Simulation summary

With r2SCAN meta-GGA, we obtain for LaAu9Bi2 [R-3m] a Bi 6s PDOS per atom integrated over occupied states of 2.0, a mean energy of the filled bismuth 6s states measured from the Fermi level of -10.80 eV, a Bi 6p PDOS per atom integrated over occupied states of 3.3 and a mean energy of the filled bismuth 6p states measured from the Fermi level of -3.06 eV.